Calculated properties

formula & case & method & remark & result \\
\hline
pristine Mo(110) & reaction MoO2Br2 → MoO2Br* + Br* at a full inhibitor layer of butanethiol (bound by BuSH → C4H9S* + ½ H2; 5.9 per nm²), 1.54 nm² slab cell, gas phase at 10 Pa & transition-state theory on r2SCAN+rVV10 & not checked against measurements; from a constrained structure, not a true saddle; the adsorbed precursor is ionized, so this holds only at about one per cell; the inhibitors move aside, over an unknown barrier; the top may be a constrained point on the way into the layer; with estimated vibrations & E$_{a}$(from adsorbed state, 400 °C) in the Arrhenius rate law 1.86 eV; log10 of the rate constant from the adsorbed state in s⁻¹ at 400 °C -1.8 \\
bare TiN(100) surface & reaction C8H11O2Si* + H2 → C8H12O2Si + H* at a full inhibitor layer of trimethoxy(phenyl)silane (bound by SiPh(OMe)3 → SiC8H11O2* + CH3O*; 1.1 per nm²), 1.78 nm² slab cell, gas phase at 10 Pa & transition-state theory on optB88-vdW//r2SCAN+rVV10 & r2SCAN+rVV10 missed its lab check on layers' densities and losses; its electronic state is in doubt; other bonds change too & E$_{a}$(from adsorbed state, 250 °C) in the Arrhenius rate law 2.21 eV; log10 of the rate constant from the adsorbed state in s⁻¹ at 250 °C -10.2; log10(k$_{rev}$/s⁻¹) at 250 °C 6.0; Arrhenius activation energy for desorption of the gaseous product at 250 °C 0.96 eV; log10 of the desorption rate constant of the gaseous product in s⁻¹ at 250 °C 11.4; log10 of the reaction probability at 250 °C -24.3 \\
amorphous SiO$_{2}$ with 4.1 OH/nm² & reaction O-H* + Ru(acac)2(CO)2 → O-Ru(acac)(CO)2* + Hacac (Ru(acac)2(CO)2 = bis(acetylacetonato)dicarbonylruthenium) at a full inhibitor layer of bis(dimethylamino)dimethylsilane (bound by SiMe2(NMe2)2 + H* → SiC4H12N* + C2H7N; 2.1 per nm²), 1.45 nm² slab cell, gas phase at 10 Pa & transition-state theory on r2SCAN+rVV10 & not checked against measurements; from a constrained structure, not a true saddle; one patch of a glass that a learned potential made; the slab has a lower form; the top may be a constrained point on the way into the layer; with estimated vibrations & E$_{a}$(from adsorbed state, 250 °C) in the Arrhenius rate law 1.93 eV; log10 of the rate constant from the adsorbed state in s⁻¹ at 250 °C -7.8; log10(k$_{rev}$/s⁻¹) at 250 °C 6.2; log10 of the reaction probability at 250 °C -19.9 \\
bare cubic TaN(100), distorted & reaction HfCp(NMe2)3 → C11H22HfN3* + H* (by C-H scission, on the surface's metal atoms; HfCp(NMe2)3 = (cyclopentadienyl)tris(dimethylamido)hafnium), 1.54 nm² cell, gas at 10 Pa & transition-state theory on rev-vdW-DF2//r2SCAN+rVV10 & this method missed its lab check on sticking probabilities; a structure isn't fully relaxed; includes a rearrangement of the surface; its electronic state is in doubt; the ideal slab's distortion is peculiar to this cell; with estimated vibrations & E$_{a}$(from adsorbed state, 250 °C) in the Arrhenius rate law 0.97 eV; log10 of the rate constant from the adsorbed state in s⁻¹ at 250 °C 3.9 \\
pristine Cu(111) & reaction RuO4 → RuO3* + O* at a full inhibitor layer of 1-octanethiol (bound by OctSH → C8H17S* + ½ H2; 6.1 per nm²), less one molecule per cell,, 1.48 nm² slab cell, gas phase at 10 Pa & transition-state theory on r2SCAN+rVV10 & not checked against measurements; an unconfirmed saddle; its electronic state is in doubt; with estimated vibrations & E$_{a}$(from adsorbed state, 250 °C) in the Arrhenius rate law 0.58 eV; log10 of the frequency factor for reaction of the adsorbed molecule in s⁻¹ at 250 °C 13.2; log10 of the rate constant from the adsorbed state in s⁻¹ at 250 °C 7.6; log10(k$_{rev}$/s⁻¹) at 250 °C 12.7; log10 of the one-way (forward) rate per site in s⁻¹ at 250 °C, with no reverse reaction 4.3 \\
amorphous HfO$_{2}$ with 6.7 OH/nm² & reaction O-H* + GaMe3 → O-GaMe2* + CH4 (GaMe3 = trimethylgallium) at a full inhibitor layer of butanethiol (bound by BuSH + OH* → C4H9S* + H2O; 3.3 per nm²), 1.19 nm² slab cell, gas phase at 10 Pa & transition-state theory on r2SCAN+rVV10 & not checked against measurements; one patch of a glass that a learned potential made; with estimated vibrations & E$_{a}$(from adsorbed state, 250 °C) in the Arrhenius rate law 1.06 eV; log10 of the frequency factor for reaction of the adsorbed molecule in s⁻¹ at 250 °C 13.1; log10 of the rate constant from the adsorbed state in s⁻¹ at 250 °C 2.9; log10(k$_{rev}$/s⁻¹) at 250 °C -0.5; Arrhenius activation energy for desorption of the gaseous product at 250 °C 0.13 eV; log10 of the prefactor of desorption of the gaseous product in s⁻¹ at 250 °C 12.6 \\
pristine W(110) & reaction [C2H5O]* + MoF6 → F* + [C2H5O]MoF5* at a full inhibitor layer of ethanol (bound by EtOH → C2H5O* + ½ H2; 6.7 per nm²), less one molecule per cell,, 1.48 nm² slab cell, gas phase at 10 Pa & transition-state theory on rev-vdW-DF2//r2SCAN+rVV10 & not checked against measurements; each molecule is taken to wait as the bound ion; from a constrained structure, not a true saddle; other bonds change too; the adsorbed precursor is ionized, so this holds only at about one per cell; the reference layer relaxed to a lower form; the top is only an upper limit; the top may be a constrained point on the way into the layer; with estimated vibrations & E$_{a}$(from adsorbed state, 400 °C) in the Arrhenius rate law 1.18 eV; log10 of the rate constant from the adsorbed state in s⁻¹ at 400 °C 3.5 \\
amorphous Si3N4 with 4.3 NH2 and 4.3 NH per nm² & reaction N-H* + Al(iBu)3 → N-Al(iBu)2* + isobutane (Al(iBu)3 = triisobutylaluminium), 2.33 nm² cell, gas at 10 Pa & transition-state theory on HSE06-D3(BJ)//r2SCAN+rVV10 & r2SCAN+rVV10 missed its lab check on sticking probabilities; a lower path may exist; its edge-sharing tetrahedra may be unusually reactive; one patch of a glass that a learned potential made; the slab has a lower form & E$_{a}$(from adsorbed state, 250 °C) in the Arrhenius rate law 1.10 eV; log10 of the rate constant from the adsorbed state in s⁻¹ at 250 °C 0.1; log10(k$_{rev}$/s⁻¹) at 250 °C -8.5; log10 of the reaction probability at 250 °C -0.4 \\
model native oxide of W: a-WO$_{3}$, 4.1 OH nm⁻² & reaction O-H* + MoO2Cl2 → O-MoO2Cl* + HCl at a full inhibitor layer of butylphosphonic acid (bound by BuPO3H2 + OH* → PC4H10O3* + H2O; 1.4 per nm²), 1.46 nm² slab cell, gas phase at 10 Pa & transition-state theory on r2SCAN+rVV10 & not checked against measurements; an unconfirmed saddle; one patch of a glass that a learned potential made; with estimated vibrations & E$_{a}$(from adsorbed state, 400 °C) in the Arrhenius rate law 0.47 eV; log10 of the frequency factor for reaction of the adsorbed molecule in s⁻¹ at 400 °C 13.2; log10 of the rate constant from the adsorbed state in s⁻¹ at 400 °C 9.7; log10(k$_{rev}$/s⁻¹) at 400 °C 11.1; log10 of the reaction probability at 400 °C -3.1 \\
Ge(100)-(2×1), with one H on each dimer atom & reaction Ge-H* + Hf(NMe2)4 → Ge-Hf(NMe2)3* + HNMe2 (Hf(NMe2)4 = tetrakis(dimethylamido)hafnium), 1.28 nm² cell, gas at 10 Pa & transition-state theory on optB88-vdW//r2SCAN+rVV10 & r2SCAN+rVV10 missed its lab check on sticking probabilities & E$_{a}$(from adsorbed state, 250 °C) in the Arrhenius rate law 0.25 eV; log10 of the rate constant from the adsorbed state in s⁻¹ at 250 °C 10.2; log10(k$_{rev}$/s⁻¹) at 250 °C 11.3; log10 of the reaction probability at 250 °C -1.6 \\
amorphous Al$_{2}$O$_{3}$ with 7.2 OH/nm² & reaction O-H* + MoO2Cl2 → O-MoO2Cl* + HCl at a full inhibitor layer of trimethoxy(phenyl)silane (bound by SiPh(OMe)3 + H* → SiC8H11O2* + CH4O; 1.8 per nm²), 1.11 nm² slab cell, gas phase at 10 Pa & transition-state theory on rev-vdW-DF2//r2SCAN+rVV10 & not checked against measurements; one patch of a glass that a learned potential made; the slab has a lower form; with estimated vibrations & E$_{a}$(from adsorbed state, 400 °C) in the Arrhenius rate law 0.85 eV; log10 of the rate constant from the adsorbed state in s⁻¹ at 400 °C 6.8; log10(k$_{rev}$/s⁻¹) at 400 °C 12.7; log10 of the reaction probability at 400 °C -8.0 \\
hexagonal La$_{2}$O$_{3}$(0001) surface with a hydroxyl density of 10.0 OH/nm² & reaction [C6H5N]H* + Hf(NMe2)4 → [C6H5N]Hf(NMe2)3* + HNMe2 (Hf(NMe2)4 = tetrakis(dimethylamido)hafnium) at a full inhibitor layer of aniline (bound by aniline + OH* → C6H6N* + H2O; 3.3 per nm²), less one molecule per cell,, 1.20 nm² slab cell, gas phase at 10 Pa & transition-state theory on r2SCAN+rVV10 & not checked against measurements; the slab has a lower form; the surface has many forms, and lower ones may exist; with estimated vibrations & E$_{a}$(from adsorbed state, 250 °C) in the Arrhenius rate law 1.08 eV; log10 of the frequency factor for reaction of the adsorbed molecule in s⁻¹ at 250 °C 10.7; log10 of the rate constant from the adsorbed state in s⁻¹ at 250 °C 0.2; log10 of the reaction probability at 250 °C -11.5 \\
disordered RuO$_{2}$ adlayer on Ru(0001) with surface OH coverage of 3.8 per nm² (model of native RuOx on Ru) & reaction C3H9OSi* + H2O → C3H10OSi + OH* at a full inhibitor layer of (dimethylamino)trimethylsilane (bound by SiMe3(NMe2) + H* → SiC3H9* + C2H7N; 2.5 per nm²), 1.57 nm² slab cell, gas phase at 10 Pa & transition-state theory on rev-vdW-DF2//r2SCAN+rVV10 & r2SCAN+rVV10 missed its lab check on layers' densities and losses; a higher saddle may lie on the way; its electronic state is in doubt; one patch of a glass that a learned potential made & E$_{a}$(from adsorbed state, 250 °C) in the Arrhenius rate law 1.07 eV; log10 of the rate constant from the adsorbed state in s⁻¹ at 250 °C 2.6; log10 of the reaction probability at 250 °C -8.1 \\
bare Pt(111) & reaction MoCl5 → MoCl4* + Cl* at a full inhibitor layer of pyridine (bound by pyridine → C5H4N* + ½ H2; 4.2 per nm²), less one molecule per cell,, 1.67 nm² cell, gas at 10 Pa & transition-state theory on rev-vdW-DF2//r2SCAN+rVV10 & not checked against measurements; an unconfirmed saddle; its electronic state is in doubt; the inhibitors move aside, over an unknown barrier; with estimated vibrations & E$_{a}$(from adsorbed state, 400 °C) in the Arrhenius rate law 0.10 eV; log10 of the rate constant from the adsorbed state in s⁻¹ at 400 °C 12.4; log10(k$_{rev}$/s⁻¹) at 400 °C 11.2; log10 of the one-way (forward) rate per site in s⁻¹ at 400 °C, with no reverse reaction 4.1 \\
pristine Ru(0001) & reaction Ru(EtCp)2 → C14H17Ru* + H* (by C-H scission; Ru(EtCp)2 = bis(ethylcyclopentadienyl)ruthenium) at a full inhibitor layer of benzenethiol (bound by PhSH → C6H5S* + ½ H2; 1.9 per nm²), less one molecule per cell,, 1.57 nm² slab cell, gas phase at 10 Pa & transition-state theory on optB88-vdW//r2SCAN+rVV10 & not checked against measurements; an unconfirmed saddle; the inhibitors move aside, over an unknown barrier; with estimated vibrations & E$_{a}$(from adsorbed state, 250 °C) in the Arrhenius rate law 0.72 eV; log10 of the rate constant from the adsorbed state in s⁻¹ at 250 °C 6.2; log10(k$_{rev}$/s⁻¹) at 250 °C 7.0; log10 of the reaction probability at 250 °C 0.0 \\
amorphous MoO3 with 4.1 OH per nm² (a model of molybdenum's native oxide) & reaction Ru(EtCp)2 → C14H17Ru* + H* (by C-H scission; Ru(EtCp)2 = bis(ethylcyclopentadienyl)ruthenium) at a full inhibitor layer of butylphosphonic acid (bound by BuPO3H2 + OH* → PC4H10O3* + H2O; 3.4 per nm²), 1.46 nm² cell, gas at 10 Pa & transition-state theory on r2SCAN+rVV10 & not checked against measurements; a structure isn't fully relaxed; from a constrained structure, not a true saddle; one patch of a glass that a learned potential made; with estimated vibrations & E$_{a}$(from adsorbed state, 250 °C) in the Arrhenius rate law 2.28 eV; log10 of the rate constant from the adsorbed state in s⁻¹ at 250 °C -8.4; log10(k$_{rev}$/s⁻¹) at 250 °C -0.9; log10 of the one-way (forward) rate per site in s⁻¹ at 250 °C, with no reverse reaction -17.3 \\
non-crystalline Ta$_{2}$O$_{5}$ (OH coverage 4.7 nm⁻²) carrying the adduct of O-H* + Ru(cymene)(chd) → O-Ru(cymene)(chd·H)* & reaction Ru(cymene)(chd·H)* + H2 → RuH(cymene)* + chd·H2, 1.27 nm² slab cell, gas phase at 10 Pa & transition-state theory on rev-vdW-DF2//r2SCAN+rVV10 & not checked against measurements; a higher saddle may lie on the way; a lower path may exist; one patch of a glass that a learned potential made; other bonds change too; the saddle may be that of another motion; the slab has a lower form & E$_{a}$(from adsorbed state, 250 °C) in the Arrhenius rate law 1.07 eV; log10 of the rate constant from the adsorbed state in s⁻¹ at 250 °C 1.5; log10(k$_{rev}$/s⁻¹) at 250 °C 8.9; log10 of the reaction probability at 250 °C -11.7 \\
amorphous TiO2 with 4.1 OH per nm², carrying the product of O-H* + MoOCl4 → O-MoOCl3* + HCl & reaction MoOCl3* + H2 → MoHOCl2* + HCl, 1.46 nm² cell, gas at 10 Pa & transition-state theory on ωB97M-V//r2SCAN+rVV10 & not checked against measurements; an unconfirmed saddle; one patch of a glass that a learned potential made; with estimated vibrations & E$_{a}$(from adsorbed state, 250 °C) in the Arrhenius rate law 0.90 eV; log10 of the rate constant from the adsorbed state in s⁻¹ at 250 °C 2.7; log10(k$_{rev}$/s⁻¹) at 250 °C 8.9; log10 of the reaction probability at 250 °C -9.9 \\
dimerized (100) face of Si$_{0.5}$Ge$_{0.5}$ (2×1 reconstruction, every dimer atom singly H-terminated) & reaction Ge-H* + Ru(EtCp)2 → Ge-Ru(EtCp)* + EtCpH (Ru(EtCp)2 = bis(ethylcyclopentadienyl)ruthenium), 1.22 nm² slab cell, gas phase at 10 Pa & transition-state theory on optB88-vdW//r2SCAN+rVV10 & r2SCAN+rVV10 missed its lab check on sticking probabilities; one random arrangement of the alloy & E$_{a}$(from adsorbed state, 250 °C) in the Arrhenius rate law 1.74 eV; log10 of the rate constant from the adsorbed state in s⁻¹ at 250 °C -4.1; log10(k$_{rev}$/s⁻¹) at 250 °C 7.6; log10 of the reaction probability at 250 °C -14.4 \\
pristine Ir(111) & reaction Hf(NMe2)4 → C8H23HfN4* + H* (by C-H scission; Hf(NMe2)4 = tetrakis(dimethylamido)hafnium) at a full inhibitor layer of aniline (bound by aniline → aniline*; 1.3 per nm²), 1.59 nm² slab cell, gas phase at 10 Pa & transition-state theory on r2SCAN+rVV10 & not checked against measurements; an unconfirmed saddle; with estimated vibrations & E$_{a}$(from adsorbed state, 250 °C) in the Arrhenius rate law 0.45 eV; log10 of the frequency factor for reaction of the adsorbed molecule in s⁻¹ at 250 °C 7.7; log10 of the rate constant from the adsorbed state in s⁻¹ at 250 °C 3.3; log10(k$_{rev}$/s⁻¹) at 250 °C 4.5; log10 of the reaction probability at 250 °C -3.8 \\
hydroxylated (0001) face of hexagonal wurtzite ZnO with OH in bridging positions at 5.6 groups per nm² & reaction [C4H9S]* + Ru(EtCp)2 → EtCp* + [C4H9S]Ru(EtCp) (Ru(EtCp)2 = bis(ethylcyclopentadienyl)ruthenium) at a full inhibitor layer of butanethiol (bound by BuSH + OH* → C4H9S* + H2O; 5.5 per nm²), 1.44 nm² slab cell, gas phase at 10 Pa & transition-state theory on optB88-vdW//r2SCAN+rVV10 & not checked against measurements; from a constrained structure, not a true saddle; the polar slab has an unscreened field; with estimated vibrations & E$_{a}$(from adsorbed state, 250 °C) in the Arrhenius rate law 8.84 eV; log10 of the rate constant from the adsorbed state in s⁻¹ at 250 °C -71.5; log10 of the reaction probability at 250 °C -84.5 \\
pristine Rh(111) & reaction MoO2Cl2 → MoO2Cl* + Cl* at a full inhibitor layer of (dimethylamino)trimethylsilane (bound by SiMe3(NMe2) → SiC5H14N* + ½ H2; 2.0 per nm²), 0.99 nm² slab cell, gas phase at 10 Pa & transition-state theory on optB88-vdW//r2SCAN+rVV10 & not checked against measurements; its electronic state is in doubt; r2SCAN+rVV10's magnetism here may be an artefact; with estimated vibrations & E$_{a}$(from adsorbed state, 400 °C) in the Arrhenius rate law 1.01 eV; log10 of the rate constant from the adsorbed state in s⁻¹ at 400 °C 5.7; log10(k$_{rev}$/s⁻¹) at 400 °C 1.8; log10 of the one-way (forward) rate per site in s⁻¹ at 400 °C, with no reverse reaction 4.0 \\
hydroxylated monoclinic ZrO$_{2}$ ($\bar{1}$11) surface with a bridging OH density of 4.5 nm⁻² & reaction O-[C3H9Si]* + HfCl4 → O-HfCl3* + [C3H9Si]Cl at a full inhibitor layer of (dimethylamino)trimethylsilane (bound by SiMe3(NMe2) + H* → SiC3H9* + C2H7N; 3.0 per nm²), 1.33 nm² slab cell, gas phase at 10 Pa & transition-state theory on optB88-vdW//r2SCAN+rVV10 & not checked against measurements; from a constrained structure, not a true saddle; the top may be a constrained point on the way into the layer; with estimated vibrations & E$_{a}$(from adsorbed state, 250 °C) in the Arrhenius rate law 0.94 eV; log10 of the rate constant from the adsorbed state in s⁻¹ at 250 °C 1.5; log10 of the reaction probability at 250 °C -11.6 \\
amorphous InGaZnO4 with 6.9 OH per nm² & reaction MoOCl4 → MoOCl3* + Cl*, 1.16 nm² cell, gas at 10 Pa & transition-state theory on optB88-vdW//r2SCAN+rVV10 & r2SCAN+rVV10 missed its lab check on sticking probabilities; a higher saddle may lie on the way; includes a rearrangement of the surface; one patch of a glass that a learned potential made; other bonds change too; the adsorbed molecule has a nearly broken bond; the slab has a lower form & E$_{a}$(from adsorbed state, 250 °C) in the Arrhenius rate law 0.23 eV; log10 of the rate constant from the adsorbed state in s⁻¹ at 250 °C 9.6; log10 of the one-way (forward) rate per site in s⁻¹ at 250 °C, with no reverse reaction 4.2 \\